* InAlZnS2Te2 (space group C2, no. 5): DFT-r2SCAN cell parameter a 8.143 Å, lattice parameter b 11.04 Å, lattice constant c 5.936 Å, mass per unit volume 4.502 g/cm³, average nearest-neighbour interatomic distance 2.418 Å, conventional unit-cell parameter β 133.3 °